an O-O dimer formed by self-trapped holes (peroxide, defect charge +2) in a-InGaZnO₄ at a reduced mass density of 5.53 g/cm³ (localized within a few Å of an O site at the valence band maximum, originally coordinated by one Ga (1.84 Å) and two Zn (1.87, 1.91 Å)) was studied in DD-PBE0 (remark: a learned potential made the glass; not checked against measurements, and a related check on crystals missed; a single hole may be bound too weakly; one site in one model), where its correlation energy U including structural relaxation equals -0.42 eV. Within HSE06-D3(BJ)//r2SCAN+rVV10 with a ωB97M-V cluster correction, the reaction SiH2Cl2(g) → SiHCl2* + H* (dissociative adsorption) at the two atoms of one dimer (bare Ge and bare Ge) on Ge(001)-(2×1):Cl surface, apart from the reacting sites (periodic surface cell, 2.56 nm²) (remark: r2SCAN+rVV10 missed its lab check on barriers) is found to have an Ea (relative to the adsorbed state) of 1.11 eV, an apparent activation energy (TS relative to the separated reactants) of 0.26 eV, a reverse barrier of 1.98 eV and an effective energy barrier (largest climb from any state to any later state on the path) of 1.11 eV. sphalerite-structure AlN:Dy (4.17 at.% of cations) (stress-free, Al₄₆Dy₂N₄₈ SQS supercell, one configuration) was studied in HSE06 on r2SCAN+rVV10 geometries (remark: not checked against measurements; 4f levels left out), where its ΔEv relative to wurtzite (anion alignment) equals 0.00 eV and its LUMO level relative to the wurtzite phase's LUMO, aligned at the anions equals -1.02 eV. Within HSE06 ΔSCF, the mean line of the regular Hf atoms inside the amorphous HfO2 in a stack of HfO₂ layer on the (0001) surface of GaN (remark: one small model of the interface) is found to have an offset of the GaN-VBM-referenced Hf 4f binding energy from the vacuum-referenced value for HfF₄ vapor of -10.71 eV. Within HSE06 ΔSCF on r2SCAN+rVV10 geometries, a Si atom (in SiH3; bonded to 3 H, and to O of the surface) of reacted SiH4 (split into SiH3 (on Hf and O) and H (on Hf)) on bare monoclinic HfO2(001) (coverage 0.95 per nm²) (remark: its lab check passed, but had no case like this; the surface is metastable, as it has a lower form; other products may be lower) is found to have a Si 2p3/2 BE (vs. E_vac of the adsorbate-free surface, one-point calibration to experiment) of 107.62 eV. MoOCl₄* + Si(CH₃)₃* → MoOCl₃* + SiCl(CH₃)₃* on Mo(110) was studied in RPBE//rev-vdW-DF2 (remark: the barrier may be far too high, as the path may not begin at the reactant's lowest pose; only an estimate, as no saddle converged), where its Ea relative to separately adsorbed reactants equals 1.93 eV. Within r2SCAN ΔSCF on r2SCAN+rVV10 geometries, a surface Co atom (bonded to 9 Co, and to C of the adsorbate; 0.1 Å above the adsorbate-free surface's top heavy atom; one of 6 alike) beside reacted AlMe3 (split into CH3Al (on Co) and 2 × CH3 (on Co)) on bare Co(0001) (coverage 1.19 per nm²) (remark: its lab check passed, but had no case like this; other products may be lower; about the mean of a spin-split line) is found to have a ΔEB(Co 2p3/2) relative to the substrate line of -0.05 eV, an initial-state contribution to the Co 2p3/2 core-level shift relative to the substrate peak of -0.08 eV and a relaxation contribution to the Co 2p3/2 chemical shift with respect to the substrate peak of 0.03 eV. a 4-atom Sb cluster on the bare GaN(101̄0) surface (most stable configuration found, no reaction with the surface) was studied in DFT-PBEsol (remark: the same calculation in r2SCAN+rVV10 missed its lab check), where its Eb = [n E_adatom/slab − E_cluster/slab − (n − 1) E_slab]/n equals 1.08 eV, its energy cost of splitting off one atom as an isolated adatom equals 1.96 eV, its Eb/n relative to isolated gas-phase atoms (positive = bound) equals 3.51 eV and its energy to split into supported clusters of 2 and 2 atoms equals 0.87 eV. Within r2SCAN on r2SCAN+rVV10 geometries, a C atom (in C7H11HfN; bonded to H, 2 C and Hf; one of 5 alike) of the adsorbed product of the step O-Hf(C5H5)(NMe2)2* + H → O-Hf(C5H5)(NMe2)* + HNMe2 (earlier: HfCp(NMe2)3 binds at O-H and loses NMe2 as HNMe2) on low-cristobalite SiO₂ (101) facet terminated by single silanols at 4.9/nm² (θ = 0.61 nm⁻²) (remark: the product may have lower forms) is found to have a ground-state Bader charge of C of -0.14 e, a Bader charge of C with the core hole (hole charge included) of -1.29 e, an adsorbate Bader electron gain in the core-hole state (overstates charge transfer) of 0.14 and a range of initial-state C 1s core-level shifts among like atoms (max − min) of 0.24 eV. An O atom (bonded to 3 In and 1 Zn; 2.76 Å from the defect) at an O vacancy (charge 0; the missing O was bonded to 2 In and 2 Zn; nearest metals In at 1.7 Å, Zn at 2.3 Å, In at 2.5 Å, Zn at 2.6 Å and Zn at 3.1 Å) in amorphous InZnO_x (In/Zn = 1/3) was studied in DFT (r2SCAN) (remark: such values missed their lab check; a learned potential made the glass; it may ionize in a larger cell; includes a lasting rearrangement of the glass), where its oxygen-17 quadrupolar coupling C_Q equals 2.09 MHz and its quadrupolar asymmetry equals 0.76. the reaction [Mn(H₂O)₆]²⁺ + C₂H₇NO ⇌ [Mn(C₂H₇NO)(H₂O)₄]²⁺ + 2 H₂O in aqueous solution (ligand, in any protonation state: ethanolamine) was studied in LC-ωPBE-D3(BJ)/SMD//B3LYP-D4 with no outer waters (remark: the same calculation in ωB97M-V/SMD missed its lab check; the method's mean absolute error on like measurements is 8.8 log units), where its base-10 logarithm of the binding constant K at 25 °C equals 6.0. the surface reaction Al(CH₃)₂Cl(ads) + ScCl₃(ads) → Al(CH₃)₂Cl₂(ads) + ScCl₂(ads) on Al/Sc-terminated Al₃Sc(111) was studied in harmonic transition-state theory on r2SCAN+rVV10//rev-vdW-DF2 (remark: the same calculation in rev-vdW-DF2 missed its lab check on barriers; only an estimate, as no saddle converged), where its log10 of the forward rate constant in s⁻¹ at 200 °C, per site at unit coverages equals -0.1, its log10 of the forward rate constant in s⁻¹ at 300 °C, per site at unit coverages equals 2.1, its log10 of the forward rate constant in s⁻¹ at 400 °C, per site at unit coverages equals 3.7 and its lg(k_rev/s⁻¹) at 300 °C, site-normalised, unit coverages equals 11.1.